Formula; System; Functional; Remark; Result
amorphous MoO3, OH coverage 4.1 nm⁻² (native MoOx model); "H2O adsorbed on a full inhibitor layer of pyridine (bound by pyridine → C5H4N* + H*; 2.0 per nm²), 1.46 nm² cell"; transition-state theory on r2SCAN+rVV10; "this method missed its lab check on layers' densities and losses; a structure isn't fully relaxed; its electronic state is in doubt; one patch of a glass that a learned potential made"; "Arrhenius activation energy Ea,des for desorption of the intact molecule, T = 250 °C 0.36 eV; log10 of the frequency factor for molecular desorption in s⁻¹ at 250 °C 15.8; log10 of the rate constant for non-dissociative desorption in s⁻¹ at 150 °C 11.4; log10 of the rate constant for non-dissociative desorption in s⁻¹ at 250 °C 12.3; log10 of the rate constant for non-dissociative desorption in s⁻¹ at 350 °C 12.8"
amorphous HfO2 with 6.7×10¹⁴ OH/cm²; "reaction O-[C6H12BO2]* + Hf(NMe2)4 → O-Hf(NMe2)3* + [C6H12BO2]NMe2 (Hf(NMe2)4 = tetrakis(dimethylamido)hafnium) at a full inhibitor layer of pinacolborane (bound by HBpin + H* → BC6H12O2* + H2; 3.3 per nm²), 1.19 nm² cell, gas at 10 Pa"; transition-state theory on ωB97M-V//r2SCAN+rVV10; "not checked against measurements; from a constrained structure, not a true saddle; one patch of a glass that a learned potential made; with estimated vibrations"; log10 of the rate constant from the adsorbed state in s⁻¹ at 250 °C -53.3